First-principles data

Crystal	Case	Functional	Remark	Result
amorphous SiO$_2$ with 4.1 Si-CH$_3$ groups/nm²	Cl atom (in Cl3Hf; bonded to Hf; one of 3 alike) of reacted HfCl4 (split into Cl3Hf (on O) and Cl (on Si)), 0.69 nm⁻² coverage	r2SCAN ΔSCF on r2SCAN+rVV10 geometries	its lab check passed, but had no case like this; one small patch, and a learned potential made the glass; other products may be lower	chlorine 2p3/2 ionisation energy referred to the adsorbate-free surface's vacuum level after calibration against a single measured line 204.71 eV
bare Ru(0001) slab	Cl atom (bonded to 3 Ru of the surface) of reacted SiHCl3 (split into Cl2Si (on Ru), H (on Ru) and Cl (on Ru)), 0.99 nm⁻² coverage	r2SCAN ΔSCF on r2SCAN+rVV10 geometries	its lab check passed, but had no case like this; other products may be lower	Cl 2p3/2 BE (vs. E$_F$, one-point calibration to experiment) 198.79 eV